Simulation summary

* GaN, Ge–N complex (Ge_Ga–N_i), charge 0, atom: Ge with 4 N at 1.76 to 1.90 Å, part of the defect: r²SCAN net Bader charge on Ge in the ground state 2.03 e
* an extra Ge atom in fluorosilicate glass (SiOF) with 7% F, charge +1, mean over cells: r²SCAN (remark: the glass is a bond-switching model) Bader net charge qB of Ge at the initial site of the migration path 0.81 e, N↑ − N↓ in the initial state of migration 1 Bohr magnetons, d_min(Ge–X), X = any atom, migration initial state 2.16 Å, elastic strain energy of the glass network at the start of migration 0.61 eV
* alpha-quartz SiO2, Ge–O complex (Ge_Si–O_i), charge 0, atom: Ge with 4 O at 1.73 to 1.77 Å, part of the defect: r²SCAN net Bader charge on Ge in the ground state 2.54 e
* monoclinic ZrO2, substitutional Ge impurity at the Zr site (Ge_Zr), charge -2, atom: Ge with 3 O at 1.94 to 2.03 Å, part of the defect: r²SCAN net Bader charge on Ge in the ground state 1.43 e
* GaSb in F-43m, Ge substituting for Ga at an intrinsic stacking fault (ISF) on (111), q = +1: r²SCAN Bader charge of Ge at the site nearest the fault plane 0.02 e, nearest-neighbor distance of Ge on the site nearest the fault plane 2.676 Å, Bader charge of Ge far from the fault 0.02 e, nearest-neighbor distance of Ge far from the fault 2.677 Å
* GaP in F-43m, substitutional Ge on the P sublattice at an anti-phase boundary on (110), after shear displacement parallel to the boundary plane, starting from the ideal structure, defect charge q = -1: r2SCAN (VASP) Bader charge of Ge at the site nearest the fault plane -0.1 e, minimum Ge–P separation for the site nearest the fault plane 2.332 Å, Ge off-site displacement (site nearest the fault plane) 0.04 Å, Bader charge of Ge far from the fault -0.4 e, d_min(Ge–Ga) far from the fault 2.368 Å, off-center displacement of Ge far from the fault 0.00 Å
* Ru in P63/mmc, substitutional Ge solute on the Ru site at a coherent (10-11) twin boundary: r²SCAN Bader charge of Ge on the tighter site in the fault plane 0.17 e, Ge nearest-neighbor distance, tighter site in the fault plane 2.54 Å, Bader charge of Ge far from the fault 0.18 e, nearest-neighbor distance of Ge far from the fault 2.667 Å, ΔV_rel at a site remote from the fault plane 1.0 Å3
* Ge, F–H complex (F_i–H_i), defect charge 0, lattice constants taken from experiment: r²SCAN avg. Bader charge (3 Ge sites, 5.8 Å from defect center) -0.02 e
* amorphous Al2O3 with 7.2 OH groups/nm², Ge atom (bonded to 4 Cl, and to O of the surface) of intact adsorbed GeCl4, θ = 0.90 nm⁻²: r2SCAN on r2SCAN+rVV10 geometries (remark: one small patch, and a learned potential made the glass; the surface is metastable, as it has a lower form; a bond of the surface opens) net Bader charge of the germanium atom in the ground state 2.01 e, q_Bader(Ge) with the core hole (hole charge included) 2.01 e, core-hole-induced increase in the adsorbate's Bader electron count (overestimates CT) 0.21
* 4H-SiC in P63mc, Ge on Si's site next to O on C's site, 4H polytype, charge 0, on the Si site with 4 C at 1.89 to 1.90 Å and the C site with 4 Si at 1.89 Å, atom: Ge with 3 C at 1.96 to 2.07 Å and 1 O at 2.45 Å, part of the defect: r²SCAN net Bader charge on Ge in the ground state 1.04 e
* Au in Fm-3m, Ge substituting for Au at the unstable stacking fault for 1/6[11-2] slip on (111): r²SCAN Bader charge of Ge at the site nearest the fault plane 0.50 e, nearest-neighbor distance of Ge on the site nearest the fault plane 2.809 Å, Bader charge of Ge far from the fault 0.50 e, nearest-neighbor distance of Ge far from the fault 2.91 Å, ΔV_rel at a site remote from the fault plane 0.8 Å3
* bare Si0.5Ge0.5(100), with buckled dimers (p(2×2)), surface Ge atom (bonded to 3 Si, and to Al of the adsorbate; 0.3 Å below the adsorbate-free surface's top heavy atom) beside reacted AlEt3 (split into C4H10Al (on Ge) and C2H5 (on Si)), coverage 0.82 per nm²: r2SCAN on r2SCAN+rVV10 geometries (remark: one random arrangement of the alloy; other products may be lower) net Bader charge of the germanium atom in the ground state -0.77 e, q_Bader(Ge) with the core hole (hole charge included) -1.23 e